Calculated properties

Within GGA-PBEsol, Y2Rh3Cu (R-3m, no. 166) is found to have a basal-plane resistivity scaling figure of merit (ρ_0λ) of 11.28 10⁻¹⁶ Ω m², a product of resistivity and electron mean free path along the c direction of 12.09 10⁻¹⁶ Ω m², a ν_VRH of 0.343, a longitudinal acoustic velocity (polycrystalline average) of 5.004 km/s, a v_t (polycrystal) of 2.444 km/s and an elastic Debye temperature θ_D of 319.0 K. ordered InP0.25As0.75 (I-42m, no. 121) was studied in PET-OMAD-S (machine-learned potential), where its second-order elastic constant C44 equals 36.34 GPa, its ν_VRH equals 0.291, its empirically estimated Vickers hardness equals 4.061 GPa, its longitudinal acoustic velocity (polycrystalline average) equals 4.114 km/s, its v_t (polycrystal) equals 2.233 km/s and its elastic Debye temperature θ_D equals 245.7 K. Ge2O (P-3m1, no. 164) was studied in r²SCAN, where its lowest zone-center optical phonon frequency (negative if imaginary) equals -263.9 1/cm. Nb2W3 (R-3m) was studied in HSE (remark: without LO-TO splitting), where its highest phonon wavenumber at q = 0 (without LO–TO splitting) equals 264 1/cm. Within PET-MAD-S 1.6 (machine-learned potential), ordered Ga0.5In0.5Se (R3m, no. 160) is found to have a formation energy from the elements of -0.45 eV/atom. Within r²SCAN, KLiB2O4 (I-4, no. 82) is found to have a mean electronic dielectric constant ε_∞ of 2.867, a zero-frequency electronic refractive index (directional average) of 1.693 and a birefringence (n_e − n_o) of -0.009. Within DFT-LDA, Cu2InBTe2Se2 (P1, no. 1) is found to have a formation energy from the elements of -0.11 eV/atom. LiBa2AgP2 (P-6m2, no. 187) was studied in GGA-PBEsol, where its electron band mass equals 0.45 mₑ. Hg2Zn2S3Se (R3m, no. 160) was studied in r²SCAN, where its volumetric mass density equals 6.249 g/cc, its mean nearest-neighbour distance equals 2.438 angstrom, its lattice parameter a equals 4.032 angstrom, its unit-cell parameter c equals 40.04 angstrom and its ⟨d⟩ from the Hg site to its 4 NNs equals 2.539 angstrom. Within HSE, TiNbAl2 (P4/mmm, no. 123) (remark: doubtful: it includes the strain energy of another functional's geometry) is found to have a formation energy from the elements of -0.45 eV/atom. Within PET-OMat-S (machine-learned potential), Nb4AsP3 (C2) (+1.5% biaxial strain in the (001) plane) is found to have an E_strained − E_unstrained of 8.821 meV per atom and an average of the two in-plane principal stresses (tension taken as positive) of 5.491 GPa. NaAlSnTeSe3 (P1, no. 1) was studied in HSE12, where its computed lowest direct bandgap equals 3.136 eV. Within GGA-PBEsol, Ti2CP (P63/mmc) is found to have an electron-phonon resistivity at 300 K of 35.6 μΩ-cm. NbAgNi4 (F-43m) was studied in PET-OMat-S (machine-learned potential), where its G_VRH equals 89.51 GPa, its Young's modulus E in the Hill approximation equals 231.7 GPa, its second-order elastic constant C11 equals 281.7 GPa, its second-order elastic constant C12 equals 140.4 GPa, its second-order elastic constant C44 equals 104.9 GPa and its ν_VRH equals 0.294. Within r²SCAN, Al2BNP2 (Cm, no. 8) (in the unit cell of Ga2BNP2) is found to have a mean nearest-neighbour distance of 1.861 angstrom and an average first-shell bond length around the Al site of 1.969 angstrom. Zn2Hg2SSeTe2 (Fmm2, no. 42) was studied in PET-OMAD-S (machine-learned potential), where its v_t (polycrystal) equals 1.568 km/s and its elastic Debye temperature θ_D equals 174.4 K.